* HCHO* dissociation to CH2* + O* on Cl/Ir(111) with 7.8 Cl atoms/nm², surface cell area 1.03 nm²: optB88-vdW//rev-vdW-DF2 (remark: the same calculation in rev-vdW-DF2 missed its lab check on clean surfaces' barriers; the layer rearranges into a higher form than its reference, and a lower one may exist; an adsorbed state may be short-lived; the barrier may be too high, as the path starts above the reactants' lowest state; the search may have missed a lower arrangement of the layer; a lower path, on which other bonds change too, may exist) ETS − EIS, with the adsorbed reactant as initial state 2.21 eV
* the reaction Ru(CH2CHCHCH2)(PhEt)* → Ru(PhEt)* + CH2CHCHCH2* on Ru(0001) precovered with 7.5 H per nm², 1.59 nm² cell, PhEt: ethylbenzene: optB88-vdW//rev-vdW-DF2 (remark: the same calculation in rev-vdW-DF2 missed its lab check on clean surfaces' barriers; a bond is so stretched that an adsorbate may be little more than its pieces; the barrier may be far too high, as the path may not begin at the reactant's lowest pose; DFT didn't follow the whole path) ETS − EIS, with the adsorbed reactant as initial state 1.13 eV
* formation of 2 NH2* from N2H4* on Mo(110) at a precoverage of 2.9 (CH3)3CN nm⁻², surface cell area 1.75 nm²: RPBE//rev-vdW-DF2 ETS − EIS, with the adsorbed reactant as initial state 0.43 eV, reverse reaction barrier with respect to separately adsorbed products 3.23 eV
* reaction Hf(CpH)Cl2* → HfCl2* + CpH* on Hf/N-terminated HfN(100): RPBE//rev-vdW-DF2 (remark: only an estimate, as no saddle converged) ETS − EIS, with the adsorbed reactant as initial state 1.28 eV
* Co(CO)3(NO)_ad → Co(CO)3_ad + NO_ad on I-precovered CoSi2(111) (Si-term., 5.4 I_ad/nm²), surface cell area 1.12 nm²: rev-vdW-DF2 (remark: this method missed its lab check on clean surfaces' barriers; only an estimate, as no saddle converged) ETS − EIS, with the adsorbed reactant as initial state 1.21 eV, transition-state energy relative to the gas-phase reactant 0.91 eV
* the reaction PH* → H* + P* on Al/Cu-terminated θ-CuAl2(101): r²SCAN+rVV10//rev-vdW-DF2 (remark: the same calculation in rev-vdW-DF2 missed its lab check) ETS − EIS, with the adsorbed reactant as initial state 0.43 eV
* loss of one I atom from adsorbed SiBr3I to the surface, forming SiBr3* and I*, on Si-terminated Mo5Si3(110): rev-vdW-DF2 (remark: this method missed its lab check; DFT didn't follow the whole path) ETS − EIS, with the adsorbed reactant as initial state 0.10 eV, transition-state energy relative to the gas-phase reactant -0.69 eV
* the reaction AlH(CH3)* → Al(CH3)* + H* on Al/Cu-terminated η2-CuAl(001) (axes b < c < a): optB88-vdW//rev-vdW-DF2 (remark: the same calculation in rev-vdW-DF2 missed its lab check) ETS − EIS, with the adsorbed reactant as initial state 0.86 eV
* reaction Si3H8* → SiH3SiHSiH3* + H* on Ni/Si-terminated NiSi(111) precovered with 1.9 (EtCp) per nm², surface cell area 1.54 nm²: rev-vdW-DF2 (remark: this method missed its lab check on clean surfaces' barriers) ETS − EIS, with the adsorbed reactant as initial state 0.03 eV, reverse reaction barrier with respect to separately adsorbed products 1.34 eV, transition-state energy relative to the gas-phase reactant -0.60 eV
* elementary step Zr(CH3O)(CH3)* → Zr(CH3O)* + CH3* over silicon-terminated ZrSi2(021) indexed with c < a < b: rev-vdW-DF2 (remark: this method missed its lab check) ETS − EIS, with the adsorbed reactant as initial state 0.25 eV
* dissociation of adsorbed CH3CH2CH2C into adsorbed CH3CH2CHC and H on Mo/Si-terminated tetragonal MoSi2(110): optB88-vdW//rev-vdW-DF2 (remark: the same calculation in rev-vdW-DF2 missed its lab check) ETS − EIS, with the adsorbed reactant as initial state 0.69 eV
* loss of one H atom from adsorbed COOH to the Rh(100) surface, leaving CO2* and H*: RPBE//rev-vdW-DF2 ETS − EIS, with the adsorbed reactant as initial state 0.91 eV
* reaction Ti(C6H6)2* → Ti(cyclo[CCHCHCHCHCH])(C6H6)* + H* on Si-terminated C54-TiSi2(111) precovered with 3.9 N(CH3)2 per nm², surface cell area 1.82 nm²: RPBE//rev-vdW-DF2 (remark: the surface itself rearranges; the layer rearranges into a higher form than its reference, and a lower one may exist; the search may have missed a lower arrangement of the layer; the reactant is unbound in this method, so this means little) ETS − EIS, with the adsorbed reactant as initial state 3.56 eV
* reaction AlH3(N(CH3)3)* → AlH2(N(CH3)3)* + H* on Al-terminated Al3Ti(110) precovered with 17.1 Al per nm², surface cell area 1.4 nm²: r²SCAN+rVV10//rev-vdW-DF2 (remark: the same calculation in rev-vdW-DF2 missed its lab check on clean surfaces' barriers; the saddle has no imaginary mode on a rigid slab) ETS − EIS, with the adsorbed reactant as initial state 0.32 eV, transition-state energy relative to the gas-phase reactant -0.82 eV, ΔETS relative to the clean surface (gas-phase reference for both) 0.79 eV
* reaction Al(CH3)* → Al* + CH3* on Al/Rh-terminated RhAl(110) precovered with 15.8 Al per nm², surface cell area 1.01 nm²: optB88-vdW//rev-vdW-DF2 (remark: the same calculation in rev-vdW-DF2 missed its lab check on clean surfaces' barriers; the surface itself rearranges) ETS − EIS, with the adsorbed reactant as initial state 0.90 eV, reverse reaction barrier with respect to separately adsorbed products 0.67 eV
* loss of one Cl atom from adsorbed Al(CH3)2Cl2 to the surface, forming Al(CH3)2Cl* and Cl*, on Al-terminated Ni2Al3(10-11): r²SCAN+rVV10//rev-vdW-DF2 (remark: the same calculation in rev-vdW-DF2 missed its lab check) ETS − EIS, with the adsorbed reactant as initial state 0.11 eV
* the reaction Ru(C2H5)F4* → RuF4* + C2H5* on Al/Ru-terminated RuAl(110): r²SCAN+rVV10//rev-vdW-DF2 (remark: the same calculation in rev-vdW-DF2 missed its lab check; only an estimate, as no saddle converged; the slab's lower magnetic state isn't used) ETS − EIS, with the adsorbed reactant as initial state 1.39 eV
* H loss from SiH2I2* to give SiHI2* and H* on the Si-terminated (112) facet of tetragonal-phase WSi2 already carrying 12.9 O adatoms per nm², surface cell area 1.24 nm²: optB88-vdW//rev-vdW-DF2 (remark: the same calculation in rev-vdW-DF2 missed its lab check on clean surfaces' barriers; the surface itself rearranges; it may split as it lands; may include a further rebuilding of the surface) ETS − EIS, with the adsorbed reactant as initial state 1.35 eV
* reaction Al(N(CH3)2)2(Me-amd)* → Al(N(CH3)2)2* + Me-amd* on Al-terminated NiAl(100), Me-amd: N,N'-dimethylacetamidinate: r²SCAN+rVV10//rev-vdW-DF2 (remark: the same calculation in rev-vdW-DF2 missed its lab check; the barrier may be far too high, as the path may not begin at the reactant's lowest pose) ETS − EIS, with the adsorbed reactant as initial state 0.82 eV, transition-state energy relative to the gas-phase reactant -3.55 eV
* Ti(CH3)* ⟶ Ti* + CH3* dissociation on the mixed Si/Ti-terminated (0001) facet of Ti5Si3: RPBE//rev-vdW-DF2 (remark: the program warned about an electronic state) ETS − EIS, with the adsorbed reactant as initial state 0.74 eV
* SiH3N(CH3)2_ad → N(CH3)2_ad + SiH3_ad on Cl-precovered TaSi2(10-12) (Si-term., 7.9 Cl_ad/nm²), surface cell area 1.53 nm²: rev-vdW-DF2 (remark: this method missed its lab check on clean surfaces' barriers; the surface itself rearranges; the layer rearranges into a higher form than its reference, and a lower one may exist; an adsorbed state may be short-lived; it may split as it lands; the layer has a lower arrangement that the search missed; may include a further rebuilding of the surface) ETS − EIS, with the adsorbed reactant as initial state 0.63 eV
* decomposition of SiH2I2* to SiH2I* + I* over silicon-terminated NbSi2(10-12) with preadsorbed chlorine (9.1 atoms/nm²), surface cell area 1.53 nm²: RPBE//rev-vdW-DF2 (remark: the surface itself rearranges; the layer rearranges into a lower form than its reference; it may split as it lands; the layer has a lower arrangement that the search missed; counts from the reactant's rearranged layer; the top may be too high, as its layer is in a higher form than the reactant's; the search may have missed a lower arrangement of the layer; may include a further rebuilding of the surface; the reactant is unbound in this method, so this means little) ETS − EIS, with the adsorbed reactant as initial state 4.03 eV
* the reaction SiBr2N(CH3)2* → N(CH3)2* + SiBr2* on Sc/Si-terminated ScSi(010) (axes c < a < b): RPBE//rev-vdW-DF2 (remark: only an estimate, as no saddle converged; further bonds break past the saddle) ETS − EIS, with the adsorbed reactant as initial state 0.56 eV
* Al(C2H5)3_ad → Al(C2H5)2_ad + C2H5_ad on I-precovered Al3Ta(110) (Al-term., 5.0 I_ad/nm²), surface cell area 1.4 nm²: rev-vdW-DF2 (remark: this method missed its lab check on clean surfaces' barriers; an adsorbed state may be short-lived; the saddle has no imaginary mode on a rigid slab) ETS − EIS, with the adsorbed reactant as initial state 0.07 eV